compound & space group & case & theory & result & expt. \\
\hline
monoclinic SnSi2O6 & C2, no. 5 & -3% axial strain in the [100] direction & PET-MAD-S 1.6 (machine-learned potential) & wavenumber of the lowest-lying optical phonon at the Brillouin zone centre (negative if imaginary) 113.4 cm^-1 & - \\
orthorhombic KBiHf2O6 & Amm2, no. 38 & at a pressure of 15 GPa & PET-OMAD-S (machine-learned potential) & V/N 12.8 Å³/atom & - \\
hexagonal Sr3Hg3As2P & P-6, no. 174 & - & PBE+SOC & calculated band gap Eg 0.00 eV & - \\
trigonal Se & P3121, no. 152 & +1% axial strain in the [11-20] direction & PBE+D3(BJ) & hole effective mass (harmonic mean over directions) 0.235 mₑ; ΔE vs. the undeformed cell 0.121 meV per atom; axial stress under uniaxial loading (tensile positive) 0.212 GPa & unstrained Se (trigonal, P3121): hole mass = 1.4 m_e (density-of-states) \\